Calculated properties

When Nb2MnCo3 (R-3m) is calculated with r2SCAN meta-GGA, the worst-axis resistivity scaling figure of merit ρ0 × λ is 24.1 ×10⁻¹⁶ Ω m².
When Sr3Ga4Al2 (P-6m2) is calculated with r2SCAN meta-GGA, the worst-axis resistivity scaling figure of merit ρ0 × λ is 42.9 ×10⁻¹⁶ Ω m².
We ran r2SCAN meta-GGA on Zr5Sn3Ge (#193) and found that its worst-axis resistivity scaling figure of merit ρ0 × λ is 33.7 ×10⁻¹⁶ Ω m².
When Rh2PdSb (P4/mmm) is calculated with r2SCAN meta-GGA, the worst-axis resistivity scaling figure of merit ρ0 × λ is 16.5 ×10⁻¹⁶ Ω m².
When Ag2Mg2AsO6 (C2/m) is calculated with r2SCAN meta-GGA, the worst-axis resistivity scaling figure of merit ρ0 × λ is 106 ×10⁻¹⁶ Ω m² and the degree of transport spin polarisation is -54 %.
We ran r2SCAN meta-GGA on Cu4ScTe4 (#121) and found that its worst-axis resistivity scaling figure of merit ρ0 × λ is 29.0 ×10⁻¹⁶ Ω m².
When YMgSn (#189) is calculated with r2SCAN meta-GGA, the worst-axis resistivity scaling figure of merit ρ0 × λ is 49.0 ×10⁻¹⁶ Ω m² and the degree of transport spin polarisation is 10 %.
We ran r2SCAN meta-GGA on Mn2FeAl (#47) and found that its worst-axis resistivity scaling figure of merit ρ0 × λ is 65.5 ×10⁻¹⁶ Ω m².
We ran r2SCAN meta-GGA on Pt9Cu2Ag (#123) and found that its worst-axis resistivity scaling figure of merit ρ0 × λ is 8.23 ×10⁻¹⁶ Ω m².
We ran r2SCAN meta-GGA on Zr2TiC2 (#12) and found that its worst-axis resistivity scaling figure of merit ρ0 × λ is 38.9 ×10⁻¹⁶ Ω m².
When Yb2Zn3Ge3 (C2/m) is calculated with r2SCAN meta-GGA, the worst-axis resistivity scaling figure of merit ρ0 × λ is 38.0 ×10⁻¹⁶ Ω m².
We ran r2SCAN meta-GGA on Zr2NiBi (#11) and found that its worst-axis resistivity scaling figure of merit ρ0 × λ is 50.3 ×10⁻¹⁶ Ω m².